First-principles data

DFT (r2SCAN) run on NiFeSe4 [P21/c] finished: rms displacement at 298 K (Se, a) = 0.067 Å, rms displacement at 298 K (Se, b) = 0.066 Å, rms displacement at 298 K (Se, c) = 0.066 Å
DFT (r2SCAN) run on La₃NS₃ [Pnma] finished: rms displacement at 298 K (La, a) = 0.093 Å, rms displacement at 298 K (La, b) = 0.082 Å, rms displacement at 298 K (La, c) = 0.086 Å, rms displacement at 298 K (N, a) = 0.095 Å, rms displacement at 298 K (N, b) = 0.090 Å, rms displacement at 298 K (N, c) = 0.088 Å
r²SCAN+U run on 12R-Mn₃CeBa₄O₁₂ finished: rms displacement at 298 K (Ba, c) = 0.102 Å, rms displacement at 298 K (Ba, perpendicular to c) = 0.084 Å, rms displacement at 298 K (Ce, c) = 0.058 Å, rms displacement at 298 K (Ce, perpendicular to c) = 0.061 Å, rms displacement at 298 K (Mn, c) = 0.061 Å, rms displacement at 298 K (Mn, perpendicular to c) = 0.063 Å
DFT (r2SCAN) run on AgY₃GeS₇ [P6₃] finished: rms displacement at 298 K (Ag, c) = 0.138 Å, rms displacement at 298 K (Ag, perpendicular to c) = 0.099 Å, rms displacement at 298 K (Y, c) = 0.099 Å, rms displacement at 298 K (Y, perpendicular to c) = 0.092 Å, rms displacement at 298 K (Ge, c) = 0.074 Å, rms displacement at 298 K (Ge, perpendicular to c) = 0.087 Å
DFT (r2SCAN) run on V₂GdK₃O₈ [P2₁/m] finished: rms displacement at 298 K (K, a) = 0.114 Å, rms displacement at 298 K (K, b) = 0.158 Å, rms displacement at 298 K (K, c) = 0.132 Å, rms displacement at 298 K (Gd, a) = 0.095 Å, rms displacement at 298 K (Gd, b) = 0.089 Å, rms displacement at 298 K (Gd, c) = 0.083 Å
r²SCAN+rVV10 run on Ga₂AuAgTe₄ [I4̄] finished: rms displacement at 298 K (Te, c) = 0.135 Å, rms displacement at 298 K (Te, perpendicular to c) = 0.122 Å
DFT (r2SCAN) run on CuCaSb [P6₃/mmc] finished: rms displacement at 298 K (Ca, c) = 0.102 Å, rms displacement at 298 K (Ca, perpendicular to c) = 0.106 Å, rms displacement at 298 K (Cu, c) = 0.153 Å, rms displacement at 298 K (Cu, perpendicular to c) = 0.093 Å, rms displacement at 298 K (Sb, c) = 0.111 Å, rms displacement at 298 K (Sb, perpendicular to c) = 0.079 Å
r²SCAN+U run on MnCuO₃ [P1̄] finished: rms displacement at 298 K (O, a) = 0.068 Å, rms displacement at 298 K (O, b) = 0.067 Å, rms displacement at 298 K (O, c) = 0.069 Å